DFT results

Within SevenNet-l3i5 (machine-learned potential), Zr₂N₂O (C2/m, No. 12) is found to have a ΔE relative to P21/m of -29.23 meV atom⁻¹.